ferroelectric orthorhombic hafnium oxide, Mg-La pair (Mg_Hf–La_Hf), charge 0, spin 1/2, about C1 symmetry, nucleus: Hf with 7 O at 2.05 to 2.22 Å, 2.17 Å from the atom with the most spin
functional: DD-PBE0 on HSE06 geometries
remark: the electron may be partly the host's own; the isotropic part lacks core polarization
A_iso(¹⁷⁷Hf): -16.2 MHz
¹⁷⁷Hf anisotropic hyperfine parameter b (A∥ = a + 2b): 0.53 MHz

HfZrO4 (HZO) in Pc, #7, F-C pair (F_O–C_O), polar orthorhombic phase, Hf and Zr in alternate (001) planes, charge -2, spin 1/2, on the O site with 1 Hf and 2 Zr at a mean 2.11 Å and the O site with 2 Hf and 2 Zr at a mean 2.19 Å, about C1 symmetry, nucleus: Hf with 7 O at 2.05 to 2.26 Å, 3.23 Å from the atom with the most spin
functional: r2SCAN on HSE06 geometries
remark: hardly checked against measurements for such a metal; the isotropic part lacks core polarization
A_iso(¹⁷⁷Hf): -13.2 MHz
¹⁷⁷Hf anisotropic hyperfine parameter b (A∥ = a + 2b): 2.60 MHz

HfSiO4 in I41/amd, La on Hf's site next to Ti on Hf's site, charge +1, spin 1, about C1 symmetry, nucleus: Hf with 8 O at 2.04 to 2.29 Å, 8.56 Å from the atom with the most spin
functional: DD-PBE0 on HSE06 geometries
remark: the isotropic part lacks core polarization
A_iso(¹⁷⁷Hf): -9.22 MHz
¹⁷⁷Hf anisotropic hyperfine parameter b (A∥ = a + 2b): -0.31 MHz

m-zirconia, Ti-Hf pair (Ti_Zr–Hf_Zr), charge -2, spin 1, about C1 symmetry, nucleus: Hf with 7 O at 2.08 to 2.27 Å, part of the defect, 3.4 Å from the atom with the most spin
functional: DFT-HSE06
remark: hardly checked against measurements for such a metal; the isotropic part lacks core polarization
A_iso(¹⁷⁷Hf): 3.48 MHz
¹⁷⁷Hf anisotropic hyperfine parameter b (A∥ = a + 2b): -0.10 MHz